DFT results

According to HSE, the tantalum titanium silicide TaTiSi (space group No. 139) has an elastic tensor component C33 of 380.7 GPa, an elastic tensor component C44 of 102.4 GPa, an isotropic Poisson ratio (VRH) of 0.281, a polycrystalline longitudinal sound velocity of 5.895 km/s, a transverse wave speed cT in a polycrystalline solid of 3.252 km/s and a Debye temperature derived from elastic moduli of 432.7 K.
According to GGA-PBEsol, Hf2Ta3Rh intermetallic (space group No. 166) has an elastic tensor component C33 of 297.3 GPa, an elastic tensor component C44 of 80.43 GPa, an orientationally averaged unscreened plasma frequency of 3.368 eV, an intraband plasma energy for polarisation parallel to the basal plane of 3.070 eV, a Drude ħω_p (c-axis component) of 3.896 eV and a (ρλ)_avg over directions of 19.97 10⁻¹⁶ Ω m².
According to GGA-PBEsol, TaW3CN3 (space group No. 156) has an elastic tensor component C33 of 583.7 GPa, an elastic tensor component C44 of 27.65 GPa, an isotropic Poisson ratio (VRH) of 0.422, a polycrystalline longitudinal sound velocity of 5.081 km/s, a transverse wave speed cT in a polycrystalline solid of 1.867 km/s and a Debye temperature derived from elastic moduli of 274.8 K.
According to optB88-vdW, HfZrS2Te2 (space group P3m1) has an elastic tensor component C33 of 32.58 GPa, an elastic tensor component C44 of 5.80 GPa and an isotropic Poisson ratio (VRH) of 0.280.
According to HSE, the barium calcium magnesium oxide BaCa2MgO (space group No. 123) has an elastic tensor component C33 of 61.06 GPa, an elastic tensor component C44 of 28.20 GPa, an isotropic Poisson ratio (VRH) of 0.234, a polycrystalline longitudinal sound velocity of 4.548 km/s, a transverse wave speed cT in a polycrystalline solid of 2.680 km/s and a Debye temperature derived from elastic moduli of 291.2 K.
At the HSE level, the barium lanthanum zinc germanide BaLaZn2Ge2 (space group No. 164) shows an elastic tensor component C33 of 91.30 GPa, an elastic tensor component C44 of 36.42 GPa, an isotropic Poisson ratio (VRH) of 0.199, a polycrystalline longitudinal sound velocity of 4.357 km/s, a transverse wave speed cT in a polycrystalline solid of 2.671 km/s and a Debye temperature derived from elastic moduli of 298.2 K.
According to GGA-PBEsol, the strontium yttrium zinc silicide SrYZn2Si2 (space group No. 164) has an elastic tensor component C33 of 92.99 GPa, an elastic tensor component C44 of 44.47 GPa, an orientationally averaged unscreened plasma frequency of 3.090 eV, an intraband plasma energy for polarisation parallel to the basal plane of 3.664 eV, a Drude ħω_p (c-axis component) of 1.339 eV and a (ρλ)_avg over directions of 22.84 10⁻¹⁶ Ω m².
At the HSE level, W4Cr intermetallic (space group No. 87) shows an elastic tensor component C33 of 562.0 GPa, an elastic tensor component C44 of 149.3 GPa, an isotropic Poisson ratio (VRH) of 0.283, a polycrystalline longitudinal sound velocity of 5.530 km/s, a transverse wave speed cT in a polycrystalline solid of 3.040 km/s and a Debye temperature derived from elastic moduli of 409.1 K.
At the GGA-PBEsol level, HfNbN2 (space group P-3m1) shows an elastic tensor component C33 of 580.0 GPa, an elastic tensor component C44 of 145.5 GPa, an isotropic Poisson ratio (VRH) of 0.264, a polycrystalline longitudinal sound velocity of 6.857 km/s, a transverse wave speed cT in a polycrystalline solid of 3.882 km/s and a Debye temperature derived from elastic moduli of 579.6 K.
At the GGA-PBEsol level, ordered Ba2As0.5P0.5 (space group No. 123) shows an elastic tensor component C33 of 56.80 GPa, an elastic tensor component C44 of 6.26 GPa, an orientationally averaged unscreened plasma frequency of 2.588 eV, an intraband plasma energy for polarisation parallel to the basal plane of 2.598 eV, a Drude ħω_p (c-axis component) of 2.567 eV and a (ρλ)_avg over directions of 26.53 10⁻¹⁶ Ω m².
According to HSE, MoGeO2 (space group No. 166) has an elastic tensor component C33 of 426.4 GPa, an elastic tensor component C44 of 57.15 GPa, an isotropic Poisson ratio (VRH) of 0.265, a polycrystalline longitudinal sound velocity of 6.288 km/s, a transverse wave speed cT in a polycrystalline solid of 3.558 km/s and a Debye temperature derived from elastic moduli of 520.4 K.
According to GGA-PBEsol, Sc6ZnGeN8 (space group No. 111) has an elastic tensor component C33 of 172.0 GPa, an elastic tensor component C44 of 63.34 GPa, an isotropic Poisson ratio (VRH) of 0.368, a polycrystalline longitudinal sound velocity of 7.186 km/s, a transverse wave speed cT in a polycrystalline solid of 3.286 km/s and a Debye temperature derived from elastic moduli of 463.0 K.
According to HSE12s, Ge3C (space group No. 164) has an elastic tensor component C33 of 283.0 GPa, an elastic tensor component C44 of 64.65 GPa, an isotropic Poisson ratio (VRH) of 0.227, a HV (empirical estimate) of 10.33 GPa, a polycrystalline longitudinal sound velocity of 5.871 km/s and a transverse wave speed cT in a polycrystalline solid of 3.488 km/s.
According to GGA-PBEsol, the molybdenum tantalum niobium carbide MoTaNb2C2 (space group No. 156) has an elastic tensor component C33 of 471.3 GPa, an elastic tensor component C44 of 100.1 GPa, an orientationally averaged unscreened plasma frequency of 3.965 eV, an intraband plasma energy for polarisation parallel to the basal plane of 3.893 eV, a Drude ħω_p (c-axis component) of 4.106 eV and a (ρλ)_avg over directions of 15.66 10⁻¹⁶ Ω m².
At the GGA-PBEsol level, Ti3SiN2 (space group No. 194) shows an elastic tensor component C33 of 400.2 GPa, an elastic tensor component C44 of 175.0 GPa, an isotropic Poisson ratio (VRH) of 0.239, a polycrystalline longitudinal sound velocity of 9.053 km/s, a transverse wave speed cT in a polycrystalline solid of 5.302 km/s and a Debye temperature derived from elastic moduli of 784.7 K.
At the GGA-PBEsol level, the zirconium titanium germanide ZrTiGe (space group No. 189) shows an elastic tensor component C33 of 195.1 GPa, an elastic tensor component C44 of 102.7 GPa, an isotropic Poisson ratio (VRH) of 0.252, a polycrystalline longitudinal sound velocity of 6.176 km/s, a transverse wave speed cT in a polycrystalline solid of 3.554 km/s and a Debye temperature derived from elastic moduli of 451.4 K.
At the vdW-DF2 level, Li2SiF6 (space group No. 162) shows an elastic tensor component C33 of 168.1 GPa, an elastic tensor component C44 of 39.36 GPa, an isotropic Poisson ratio (VRH) of 0.238, a polycrystalline longitudinal sound velocity of 6.517 km/s, a transverse wave speed cT in a polycrystalline solid of 3.820 km/s and a Debye temperature derived from elastic moduli of 595.3 K.
At the GGA-PBEsol level, Zr3RhPd2Al3 intermetallic (space group No. 189) shows an elastic tensor component C33 of 162.2 GPa, an elastic tensor component C44 of 76.34 GPa, an isotropic Poisson ratio (VRH) of 0.352, a polycrystalline longitudinal sound velocity of 5.495 km/s, a transverse wave speed cT in a polycrystalline solid of 2.625 km/s and a Debye temperature derived from elastic moduli of 340.5 K.
According to GGA-PBEsol, ordered Sc0.5In0.5N (space group No. 160) has an elastic tensor component C33 of 228.2 GPa, an elastic tensor component C44 of 35.07 GPa, an isotropic Poisson ratio (VRH) of 0.354, a polycrystalline longitudinal sound velocity of 6.209 km/s, a transverse wave speed cT in a polycrystalline solid of 2.952 km/s and a Debye temperature derived from elastic moduli of 402.4 K.
At the GGA-PBEsol level, the barium manganese gallium germanide BaMnGa2Ge (space group No. 123) shows an elastic tensor component C33 of 225.0 GPa, an elastic tensor component C44 of 38.85 GPa, an isotropic Poisson ratio (VRH) of 0.225, a polycrystalline longitudinal sound velocity of 4.885 km/s, a transverse wave speed cT in a polycrystalline solid of 2.911 km/s and a Debye temperature derived from elastic moduli of 351.9 K.
According to HSE, ZnTiPt6 (space group P4/mmm) has an elastic tensor component C33 of 343.9 GPa, an elastic tensor component C44 of 116.8 GPa, an isotropic Poisson ratio (VRH) of 0.326, a polycrystalline longitudinal sound velocity of 4.571 km/s, a transverse wave speed cT in a polycrystalline solid of 2.325 km/s and a Debye temperature derived from elastic moduli of 316.1 K.
According to GGA-PBEsol, Sc2Cd intermetallic (space group No. 194) has an elastic tensor component C33 of 129.4 GPa, an elastic tensor component C44 of 41.85 GPa, an isotropic Poisson ratio (VRH) of 0.272, a polycrystalline longitudinal sound velocity of 4.858 km/s, a transverse wave speed cT in a polycrystalline solid of 2.720 km/s and a Debye temperature derived from elastic moduli of 321.6 K.
According to HSE, ScRu2P2 (space group I4/mmm) has an elastic tensor component C33 of 357.0 GPa, an elastic tensor component C44 of 89.45 GPa, an isotropic Poisson ratio (VRH) of 0.273, a polycrystalline longitudinal sound velocity of 7.141 km/s, a transverse wave speed cT in a polycrystalline solid of 3.994 km/s and a Debye temperature derived from elastic moduli of 542.8 K.
At the r²SCAN level, SrCuSF (space group P4/nmm) shows an elastic tensor component C33 of 105.1 GPa, an elastic tensor component C44 of 44.08 GPa, an isotropic Poisson ratio (VRH) of 0.283, a polycrystalline longitudinal sound velocity of 5.007 km/s, a transverse wave speed cT in a polycrystalline solid of 2.756 km/s and a Debye temperature derived from elastic moduli of 357.1 K.
According to rev-vdW-DF2, the strontium iridium arsenide SrIr2As2 (space group No. 139) has an elastic tensor component C33 of 107.2 GPa, an elastic tensor component C44 of 0.84 GPa and an isotropic Poisson ratio (VRH) of 0.409.
According to HSE, Ca3PN3 (space group No. 123) has an elastic tensor component C33 of 181.0 GPa, an elastic tensor component C44 of 65.37 GPa, an isotropic Poisson ratio (VRH) of 0.192, a polycrystalline longitudinal sound velocity of 7.188 km/s, a transverse wave speed cT in a polycrystalline solid of 4.437 km/s and a Debye temperature derived from elastic moduli of 584.9 K.
At the GGA-PBEsol level, TaNi2Al intermetallic (space group No. 123) shows an elastic tensor component C33 of 282.4 GPa, an elastic tensor component C44 of 133.4 GPa, an isotropic Poisson ratio (VRH) of 0.319, a polycrystalline longitudinal sound velocity of 5.411 km/s, a transverse wave speed cT in a polycrystalline solid of 2.792 km/s and a Debye temperature derived from elastic moduli of 398.4 K. In the lab, TaNi2Al (Heusler, Fm-3m) shows a Debye temperature of 299 K.
According to GGA-PBEsol, Ti2CuAl8 intermetallic (space group No. 123) has an elastic tensor component C33 of 162.3 GPa, an elastic tensor component C44 of 62.24 GPa, an isotropic Poisson ratio (VRH) of 0.272, a polycrystalline longitudinal sound velocity of 7.158 km/s, a transverse wave speed cT in a polycrystalline solid of 4.009 km/s and a Debye temperature derived from elastic moduli of 532.9 K.
At the GGA-PBEsol level, TaV5Rh2 intermetallic (space group No. 115) shows an elastic tensor component C33 of 430.8 GPa, an elastic tensor component C44 of 88.12 GPa, an isotropic Poisson ratio (VRH) of 0.296, a polycrystalline longitudinal sound velocity of 6.294 km/s, a transverse wave speed cT in a polycrystalline solid of 3.388 km/s and a Debye temperature derived from elastic moduli of 469.8 K.
According to vdW-DF-C09, NaICl6 (space group No. 148) has an elastic tensor component C33 of 38.72 GPa, an elastic tensor component C44 of 11.67 GPa, an isotropic Poisson ratio (VRH) of 0.312, a polycrystalline longitudinal sound velocity of 3.726 km/s, a transverse wave speed cT in a polycrystalline solid of 1.949 km/s and a Debye temperature derived from elastic moduli of 221.4 K.
According to HSE, Pb4Ge3Sn (space group P3m1) has an elastic tensor component C33 of 75.57 GPa, an elastic tensor component C44 of 16.70 GPa, an isotropic Poisson ratio (VRH) of 0.317, a polycrystalline longitudinal sound velocity of 2.892 km/s, a transverse wave speed cT in a polycrystalline solid of 1.496 km/s and a Debye temperature derived from elastic moduli of 154.8 K.
At the GGA-PBEsol level, the cadmium mercury zinc sulfide CdHg2Zn2S5 (space group No. 160) shows an elastic tensor component C33 of 122.1 GPa, an elastic tensor component C44 of 18.07 GPa, an isotropic Poisson ratio (VRH) of 0.356, a polycrystalline longitudinal sound velocity of 3.966 km/s, a transverse wave speed cT in a polycrystalline solid of 1.876 km/s and a Debye temperature derived from elastic moduli of 222.1 K.